DFT results

| compound | symmetry | method | result |
|---|---|---|---|
| Co1 K1 Ni1 Se2 | C222, orthorhombic | r2SCAN | calculated E_gap 0.00 eV |
| H2 Pd3 | P-3m1, trigonal | PBEsol | magnetization M 0.00 μ_B/atom |